DFT results

reduced-density amorphous InGaZnO$_{4}$ (ρ = 5.53 g cm⁻³), O atom (neighbours Ga at 1.85 Å (which has 4 O), In at 2.07 Å (4 O), In at 2.16 Å (5 O); 2.84 Å from the defect) at an O vacancy (charge +2; the missing O was bonded to 1 In, 1 Ga and 1 Zn; nearest metals Ga at 1.8 Å, Zn at 1.8 Å, In at 2.2 Å, Zn at 2.8 Å and Zn at 3.3 Å) / r2SCAN (remark: not checked against measurements; a learned potential made the glass; without the cell's charged background, about 0.2 eV higher per unit of positive charge; with the core hole its sign may differ) / O 1s binding energy shift in the initial-state approximation, relative to the O mean in the pristine film: 0.04 eV / initial-state oxygen 1s core-electron binding energy minus that of the same atom without the defect: 0.42 eV